According to perturbation theory (r2SCAN), RhSbTe (P213, #198) has an ε_∞ (AMSET input) of 23.2. According to HSE06, monoclinic perovskite bismuth scandium oxide has a calculated min. direct gap of 3.96 eV. At the r2SCAN+rVV10 level, half-Heusler NdPdBi shows a shear elastic modulus of 41 GPa and an elastic modulus (E) of 107 GPa. According to HSE06, orthorhombic nickel orthoarsenate (remark: without scattering by spins) has a BTE-calculated a-axis lattice thermal conductivity κ_L at T = 300 K at the HSE06 level of 12.62 W/(m K), a b-axis lattice thermal conductivity at 300 K (HSE06, phonon BTE) of 10.96 W/(m K), a lattice thermal cond. κ_latt ∥ c (T = 300 K, HSE06, Boltzmann eq.) of 14.63 W/(m K), a directionally averaged lattice thermal conductivity κ_L of the isotopically pure crystal at 300 K from the HSE06 phonon BTE of 12.85 W/(m K) and a lattice thermal conductivity (LTC) along the highest-LTC direction, HSE06-BTE, 300 K of 14.63 W/(m K). According to r2SCAN+U, Sr2Fe2O5 (Ima2, #46) has a magnetization M of 0.00 μ_B/atom. According to r2SCAN, a (10-14)-oriented surface of ZrFe3Ge2 (P63/mmc, #194) has a surface formation energy of 1.66 J m⁻². According to derived from AMSET without the carriers' screening of phonons (r2SCAN's bands fitted to HSE06's, with spin-orbit coupling), and from the phonons' Boltzmann equation (r2SCAN+rVV10), HgGa4As4Se (R3m) has an n-type zT_max at 600 K with κ_lat extrapolated from 300 K of 0.223. According to r2SCAN, ZnGa4As4S (R3m, #160) has a lattice thermal conductivity along the a axis at 300 K from the Boltzmann transport equation with r2SCAN of 22.27 W/(m K), a lattice thermal conductivity along the b axis at 300 K (BTE, r2SCAN) of 22.27 W/(m K), a κ_L along c at 300 K (r2SCAN-BTE) of 17.09 W/(m K), a κ-weighted median phonon MFP (r2SCAN, BTE, 300 K) of 199.2 nm, an isotopically pure average lattice thermal conductivity at 300 K (r2SCAN, BTE) of 20.94 W/(m K) and a four-phonon scattering fraction for heat-carrying modes at 300 K from the Boltzmann transport equation with r2SCAN of 9.1 %. At the r2SCAN level, Y2ThCo (Pnma) shows a formation energy per atom of -0.10 eV per atom. At the r2SCAN level, BiNiO3 (bismuth nickel oxide) (P21/c, #14) shows a luminous transmittance in daylight (200 nm film) of 0.00 %, a plasmonic figure of merit −ε′/ε″ at 555 nm of 0.00, an optical reflectance for 555 nm light of 29 % and a reflectance difference between polarizations at 555 nm of 5 points. At the a fit to the RPA's screening (on r2SCAN's bands) level, BaGe4O9 (P321) shows an inverse screening length of 1.37 Å⁻¹. At the r2SCAN+rVV10 level, CaAg2SnS4 (I-42m, #121) shows a calculated density of 4.15 g/cm^3, an energy above the lowest-energy combination of other phases of 80 meV/atom and an atomization energy per atom of 3.83 eV per atom.